## monoclinic C11H8N2S in P21, #4
r2SCAN+rVV10 results
bulk elastic modulus: 11 GPa

## orthorhombic SrPbO3 in Pnma
DFT-r2SCAN results
bulk elastic modulus: 124 GPa

## trigonal Ba3CaIr2O9 in P-3m1, #164
DFT-r2SCAN results
bulk elastic modulus: 142 GPa

## orthorhombic Ba4SrCa3 in Pmn21, #31
DFT-r2SCAN results
bulk elastic modulus: 11 GPa